{"formula": "reaction Ti(CH3CH(CH2)CH3)Br3* + H* → TiBr3* + CH3CH(CH3)CH3* on Al-terminated γ-TiAl(110)", "xc": "rev-vdW-DF2", "remark": "a much lower path may exist", "Ti-C distance in the transition state (breaking bond) [Å]": 2.31, "C-H distance in the transition state (forming bond) [Å]": 1.64, "magnitude of the transition state's imaginary frequency (rigid slab) [cm-1]": 659, "net Bader charge on the adsorbate in the transition state [e]": -1.58, "zero-point correction to the forward barrier [eV]": -0.03}
{"formula": "reaction Ti(N(CH3)2)(Cp)* → Ti(N(CH3)2)* + (Cp)* on Al-terminated Al3Ti(110)", "xc": "rev-vdW-DF2", "remark": "the program warned about an electronic state", "Ti-C distance in the transition state (breaking bond) [Å]": 3.67, "magnitude of the transition state's imaginary frequency (rigid slab) [cm-1]": 38, "net Bader charge on the adsorbate in the transition state [e]": -0.71, "zero-point correction to the forward barrier [eV]": -0.09}